Simulation summary

SnI$_{2}$Cl$_{6}$ in P-1, no. 2
functional: r2SCAN+rVV10
magnetic moment per atom: 0.00 μ_B/atom

LiNb$_{2}$Se$_{4}$ in R-3m, no. 166
functional: r2SCAN+rVV10
magnetic moment per atom: 0.00 μ_B/atom

CoZrCl$_{7}$ in C2/m, no. 12
functional: r2SCAN+rVV10
magnetic moment per atom: 0.00 μ_B/atom

TlZnGaSe$_{4}$ in I-4, no. 82
functional: optB86b-vdW
magnetic moment per atom: 0.00 μ_B/atom